Computed values

HfZrO$_4$ (Pc), nearest-neighbor $\mathrm{W_{Hf}}$–$\mathrm{v_{Zr}}$ pair, polar orthorhombic phase, Hf and Zr in alternate (001) planes, charge -1, spin 1/2, about C1 symmetry, nucleus: O with 2 Hf at 2.16 to 2.29 Å, 2 Zr at 2.18 to 2.27 Å and 1 O at 2.22 Å, 2.22 Å from the atom with the most spin; r2SCAN on HSE06 geometries (remark: this charge is never the stable one); electric quadrupole interaction constant eQV_zz/h of O-17 -2.52 MHz; atomic spin population (Voronoi partitioning) 0.176 electrons